Computed values

amorphous SiO2 with an areal OH density of 4.1 groups/nm², reaction O-H* + AlMe2(OiPr) → O-AlMe(OiPr)* + CH4 (first ligand exchange), 1.45 nm² slab cell
functional: transition-state theory on rev-vdW-DF2//r²SCAN+rVV10
remark: r2SCAN+rVV10 missed its lab check on barriers; one patch of a glass that a learned potential made; the reference surface relaxed to a lower form
log10 of the rate coefficient in s⁻¹ for crossing the barrier out of the adsorbed state at 100 °C: 4.6
log10 of the rate coefficient in s⁻¹ for crossing the barrier out of the adsorbed state at 200 °C: 6.2
log10 of the rate coefficient in s⁻¹ for crossing the barrier out of the adsorbed state at 300 °C: 7.3
log10 of the rate coefficient in s⁻¹ for crossing the barrier out of the adsorbed state at 400 °C: 8.0

LaScO3 (perovskite), P21/m film in (001) orientation, strained +3% along both in-plane directions, a ≤ b in the pseudocubic basis
functional: PBEsol on r²SCAN+rVV10 geometries
remark: not checked against measurements
average lanthanum Born charge along a: 3.92 e
mean Born charge of lanthanum in the b direction: 4.32 e
mean cc component of the Born effective charge tensor of La: 4.29 e
average scandium Born charge along a: 3.98 e
mean Born charge of scandium in the b direction: 3.96 e
mean cc component of the Born effective charge tensor of Sc: 4.19 e

monoclinic Ga2O3, Li_Ga defect, Ga sublattice position coordinated by 6 O atoms, mean separation 2.00 Å, total spin magnetization 1 μB (charge state -1), 0 μB (charge state -2), metastable state of the -1 defect
functional: DD-r²SCAN
remark: such values missed their lab check
E_rel (q = -1, from the q = -2 geometry): 1.13 eV
Huang–Rhys factor in charge state -1, starting from the geometry of charge state -2: 26
effective phonon energy at charge -1, -1/-2 configuration coordinate: 38 meV
E_rel (q = -2, from the q = -1 geometry): 1.36 eV
Huang–Rhys factor in charge state -2, starting from the geometry of charge state -1: 28
effective phonon energy at charge -2, -1/-2 configuration coordinate: 43 meV

gaseous Al(CH3)I2
functional: PBE0-D3(BJ)
Al–C distance, centre to ligand: 1.934 Å
Al–I distance, centre to ligand: 2.47 Å
q_IAO(Al) of the central atom: 0.72 e
net Bader charge on the Al center: 2.20 e

atomic Al adsorbed on Al/Ni-terminated NiAl(110), simulation cell of 0.94 nm² in the surface plane
functional: optB88-vdW//rev-vdW-DF2
remark: not checked against measurements; at best metastable in rev-vdW-DF2
integral formation energy per adsorbate at 14.9 nm⁻², Al(s) reference: -0.23 eV

substitutional Ga on the Al site at the 180° domain wall lying in the (10-10) plane of wurtzite AlN, zigzag inversion domain boundary (IDB*), charge state q = 0, one defect per 185 Å² of wall
functional: r²SCAN on r²SCAN+rVV10 geometries
remark: not checked against measurements
defect-to-DW binding energy (positive means attraction): 0.001 eV
abs(E_domain 1 − E_domain 2) of the defect: 0.000 eV

the reaction Rh(CH2CHCH2)2(CH2CCH2)* → Rh(CH2CHCH2)2* + CH2CCH2* on Si-terminated MnP-type RhSi(011) (axes b < a < c)
functional: optB88-vdW//rev-vdW-DF2
remark: the same calculation in rev-vdW-DF2 missed its lab check
barrier height from the adsorbed reactant to the transition state: 0.76 eV

aqueous oxidation of the Si-C bond of SiF3-CH3 (a cluster model of a low-k organosilicate) by H2O2 with F⁻, 3 extra waters included explicitly, relative to the preassociated etchant at 1 M, multistep oxidation path
functional: DLPNO-CCSD(T)/CBS//B3LYP-D4 plus ωB97M-V/SMD solvation
remark: this method missed its lab check
Gibbs free energy of activation ΔG‡ at 25 °C for the greatest climb from the reactants or any previously reached minimum (whether or not on the path): 143.3 kJ/mol
log₁₀(k_TST/s⁻¹) per bond (25 °C, [preassociated etchant] = 1 M): -12.3

Pca2_1 ZrO2:(La,Ga) with 3.12% La and 3.12% Ga on the cation sublattice and 1.56% charge-compensating V_O on the O sublattice, 0 GPa, one Zr30LaGaO63 quasirandom supercell, spatially uniform +P to −P switching, tetragonal pathway
functional: PBEsol
remark: the same calculation in r2SCAN+rVV10 missed its lab check; real films switch at far lower fields
Ec (intrinsic, max. path slope, forward): 7.7 MV/cm
backward intrinsic coercive field (maximum-slope estimate from the switching path): 5.4 MV/cm

amorphous Ta2O5 with 4.7 OH per nm², reaction O-H* + Mo(C6H6)2 → O-Mo(C6H6)(C6H6·H)*, 1.27 nm² cell
functional: r²SCAN+rVV10
remark: this method missed its lab check on barriers; a lower path may exist; a structure isn't fully relaxed; one patch of a glass that a learned potential made; the slab has a lower form
energy of the transition state with respect to the separated reactants: -0.07 eV

Ge(100)-2×1 with the dangling bond of every dimer atom saturated by one H, etch step (*Ge)2(*GeH)GeH + CF2(g) → (*Ge)(*GeH)GeH-CF2-*Ge (CF2 inserting into the Ge-Ge back bond), periodic slab with a lateral area of 1.28 nm²
functional: HSE06-D3(BJ)//r²SCAN+rVV10 with a ωB97M-V cluster correction
remark: r2SCAN+rVV10 missed its lab check on barriers
ΔE‡ relative to the adsorbed reactants: 0.96 eV
energy of the transition state with respect to the infinitely separated reactants: 0.77 eV
back-reaction barrier: 2.07 eV
overall forward barrier (maximum energy rise between any two states in reaction order): 0.96 eV

gas-phase dissociative ionization e⁻ + ZnH(OEt) → ZnH + OEt⁺ (rearranged) + 2 e⁻
functional: ωB97M-V//ωB97X-D3(BJ)
remark: not checked against measurements
0 K thermochemical limit for the reaction: 9.93 eV

unsupported 5-cation-layer Hf0.5Zr0.5O2 (201) slab cleaved from the antipolar Pbca phase, 10.0 x 5.2 x 5.1 Å reference cell for hkl, interleaved Hf and Zr planes, uncovered surfaces
functional: PBEsol on r²SCAN+rVV10 geometries
remark: not checked against measurements; it may have no barrier to the lower form; only metastable
γ_surf (mean of both faces): 1.52 J/m²
total energy relative to the bulk m-phase (P21/c): 747.8 meV per cation
magnitude of the vacuum-level offset between the two faces: 0.28 eV

polar orthorhombic (Pca21) HfO2 with V on 6.25% of the cation sites and N on 3.12% of the anion sites, stress-free, one quasi-random Hf30V2O62N2 cell, uniform polarization reversal with the polar and spacer layers swapping roles
functional: r²SCAN+rVV10
mean anion–cation relative displacement: 0.513 Å
mean effective charge of an anion over its switching displacement: -1.93 e

As substituting for Si at the Σ19 (331)[1-10] symmetric tilt grain boundary in diamond-cubic Si, charge state 0, one solute atom per 0.97 nm²
functional: r2SCAN
remark: not checked against measurements; a carrier is delocalized, so it depends on the cell's size
lowest segregation energy, referenced to a substitutional site in bulk Si (negative values favour segregation): -0.22 eV

amorphous InGaZnO_x (In/Ga/Zn molar ratio 10/1/1), O atom (bonded to 3 In at 2.06 to 2.09 Å), pristine structure from quench run 3
functional: r2SCAN
remark: such values missed their lab check; a learned potential made the glass
¹⁷O NMR quadrupolar coupling parameter C_Q: 4.76 MHz
electric-field-gradient (EFG) asymmetry η: 0.67

gaseous BHF2, name: difluoroborane
functional: ωB97M-V without VV10//ωB97X-D3(BJ)
remark: not checked against measurements
mean static electronic polarizability volume α′: 2.48 Å3

CuAl2 [I4/mcm], unsupported Ø 0.65 nm nanowire with [001] axial orientation, made, 11 atoms/cell, cell formula Al7Cu4
functional: PBEsol on rescaled r²SCAN geometries
remark: partly reconstructed from the ideal cut
Fermi-level DOS per atom: 0.401 states/(eV atom)

amorphous InGaZnO_x (In/Ga/Zn molar ratio 2/1/1), Ga atom (neighbours O at 1.78, 1.84 and 1.89 Å; H at 1.71 Å; nearest metal Zn at 2.98 Å; 1.71 Å from the defect) at an O vacancy holding one H (charge -1; as H on metal; the missing O was bonded to 1 In and 2 Ga; nearest metals Ga at 1.9 Å, In at 2.0 Å, Ga at 2.7 Å, Zn at 3.1 Å and Zn at 3.3 Å)
functional: LAK ΔSCF on r²SCAN geometries
remark: not checked against measurements; a learned potential made the glass; it may ionize in a larger cell; metals trap two of the electrons, and in HSE06 such forms are almost never as stable as charge +1; without the cell's charged background, about 0.2 eV higher per unit of positive charge
ΔEB(Ga 2p) with respect to the pristine-film Ga average: 0.20 eV

metal–ferroelectric–metal stack (P4mm BaTiO3 (001) film, RhAl (001) electrodes with Rh termination, short-circuited), 17 cation layers, TiO2-terminated, CsCl-type RhAl strained to match the film, abrupt interfaces, single domain, layers numbered from the interface the polarization points away from
functional: r²SCAN+rVV10
remark: not checked against measurements; the electrode is strained by up to 5.7%
PDOS of cation plane 7 at the Fermi level: 0.0040 per eV per cation
PDOS of cation plane 8 at the Fermi level: 0.00014 per eV per cation
PDOS of cation plane 9 at the Fermi level: 0.017 per eV per cation
PDOS of cation plane 10 at the Fermi level: 0.00048 per eV per cation
PDOS of cation plane 11 at the Fermi level: 0.057 per eV per cation
PDOS of cation plane 12 at the Fermi level: 0.0014 per eV per cation

decomposition of surface-bound CH3NCH to surface-bound CH3N and CH on silicon-terminated CoSi2(111)
functional: rev-vdW-DF2
remark: this method missed its lab check
barrier height from the adsorbed reactant to the transition state: 1.47 eV

zinc-blende AlAs [F-43m], N_As defect
functional: r²SCAN with HSE06 band edges
single stable charge state of the dopant: 0.00 e

the gas-phase dissociative ionization e⁻ + GaMe2(OMe) → GaMe(OMe)⁺ + CH3 + 2 e⁻
functional: CCSD(T)//ωB97X-D3(BJ)
remark: not checked against measurements
0 K thermochemical limit for the reaction: 9.81 eV

amorphous InGaZnO4, Ga atom (bonded to 4 O; 3.55 Å from the defect) at an O vacancy (charge 0; the missing O was bonded to 3 In and 1 Zn; nearest metals In at 1.7 Å, Zn at 1.7 Å, In at 2.3 Å, In at 2.6 Å and Ga at 3.6 Å)
functional: LAK on r²SCAN geometries
remark: such values missed their lab check; a learned potential made the glass; the sign means little, as η is near 1
NQCC C_Q for Ga-71: 13.2 MHz